In2O(PO4) (space group C2/m) by r2SCAN meta-GGA -> clamped-ion permittivity ε_∞ computed with the r2SCAN functional 3.83
cubic Bi12GeO20 (space group No. 197) by r2SCAN meta-GGA -> clamped-ion permittivity ε_∞ computed with the r2SCAN functional 5.67
monoclinic calcium monoaluminate (CaAl2O4) (space group No. 11) by r2SCAN meta-GGA -> clamped-ion permittivity ε_∞ computed with the r2SCAN functional 3.08
monoclinic CuCdGaS3 (space group No. 8) by r2SCAN meta-GGA -> clamped-ion permittivity ε_∞ computed with the r2SCAN functional 7.12
monoclinic Sr9Ag2Zn4O14 (space group No. 12) by r2SCAN meta-GGA -> clamped-ion permittivity ε_∞ computed with the r2SCAN functional 4.01
RbLiHgS2 (space group I-4m2) by r2SCAN meta-GGA -> clamped-ion permittivity ε_∞ computed with the r2SCAN functional 4.95
orthorhombic cobalt phosphosulphide (CoPS) (space group No. 61) by r2SCAN meta-GGA -> clamped-ion permittivity ε_∞ computed with the r2SCAN functional 16.64
monoclinic PON9 (space group No. 14) by r2SCAN meta-GGA -> clamped-ion permittivity ε_∞ computed with the r2SCAN functional 2.55
monoclinic BaIn2P2 (space group No. 11) by r2SCAN meta-GGA -> clamped-ion permittivity ε_∞ computed with the r2SCAN functional 10.84